{"formula": "Ba2H3Br", "sg": "P-3m1", "case": "O substituting for H (12-fold site), 3.7% O", "xc": "GGA-PBEsol", "remark": "doubtful", "total magnetic moment per cell [μ_B]": 0.500, "largest local magnetic moment (spin contribution) [μ_B]": 0.047}
{"formula": "Cu2 Mg1 O3", "sg": "Pmmn", "xc": "GGA-PBEsol", "density of states within about 0.4 eV of the Fermi energy [states/eV per atom]": 0.365}
{"formula": "Pt2 S1 Se5 V1", "sg": "Cm", "case": "sheet, layer number N = 1", "xc": "LDA", "largest local magnetic moment (spin contribution) [μ_B]": 1.147}
{"formula": "Nb6 Ta2 Ti1(001)", "sg": "C2/m", "case": "film thickness 5.0 Å", "xc": "HSE06", "workfunction [eV]": 3.67}
{"formula": "Ta3 W5", "sg": "Im-3m", "xc": "EAM (force field)", "G_H [GPa]": 116.4, "E_Hill [GPa]": 303.8, "C11 [GPa]": 391.9, "C12 [GPa]": 194.3, "C44 [GPa]": 129.8, "highest phonon frequency at q = 0 for the cell used in the calculation [cm-1]": 213.2}
{"formula": "Ag2 Ge1 Hg1 S1 Se3(010)", "sg": "Cm", "case": "film thickness 4.1 Å", "xc": "GGA-PBEsol", "surface energy [J/m²]": 0.40}
{"formula": "Co1 Pt2(110)", "sg": "I4/mmm", "case": "film thickness 9.6 Å", "xc": "GGA-PBEsol", "density of states within about 0.2 eV of the Fermi energy [states/eV per atom]": 1.143, "spin polarization near the Fermi level [%]": -49.32, "largest local magnetic moment (spin contribution) [μ_B]": 2.054}
{"formula": "Ge2 La1 O8 Ta1", "sg": "I-4", "case": "Sr(La) center, 1 out of 4", "xc": "r²SCAN", "remark": "doubtful: the moment doesn't fit the electron count, so bands are partly filled on this k-mesh", "total magnetic moment per cell [μ_B]": 0.553, "largest local magnetic moment (spin contribution) [μ_B]": 0.028}
{"formula": "B2 P1 V5", "sg": "I4/mcm", "case": "neutral vanadium on the P site, 32 atoms per supercell", "xc": "N12", "density of states within about 0.4 eV of the Fermi energy [states/eV per atom]": 0.551}
{"formula": "S1 Se2 Y2(010)", "sg": "Immm", "case": "film thickness 8.4 Å", "xc": "HSE06", "electron affinity χ [eV]": 3.62}
{"formula": "Ba2 Ge1 O2 Te2", "sg": "P2_1/m", "xc": "HSE03", "theoretical band gap [eV]": 1.31}
{"formula": "ZrTa3V8", "sg": "P3m1", "case": "neutral V vacancy (site 3 of 4), 36-atom cell", "xc": "GGA-PBEsol", "density of states within about 0.4 eV of the Fermi energy [states/eV per atom]": 1.120}
{"formula": "Rh2Zn4GeSi", "sg": "P-6m2", "case": "Au substituting for Rh (next to 3 Ge and 8 Zn), 1 in 8", "xc": "HSE06", "density of states within about 0.4 eV of the Fermi energy [states/eV per atom]": 0.139}
{"formula": "fcc copper", "case": "Sn(Cu) center, 1 out of 27", "xc": "GGA-PBEsol", "remark": "doubtful", "energy of substitution [eV]": 0.32}
{"formula": "Ga1 Ni1 Pt1(100)", "sg": "C2/m", "case": "film thickness 12.0 Å", "xc": "optPBE-vdW", "remark": "doubtful: it includes the strain energy of another functional's geometry", "surface energy [J/m²]": 1.52}
{"formula": "eulytite (bismuth orthosilicate)", "case": "Mg(Bi) center, 1 out of 8", "xc": "optPBE-vdW", "remark": "doubtful: it includes the strain energy of another functional's geometry", "energy of substitution [eV]": -0.88}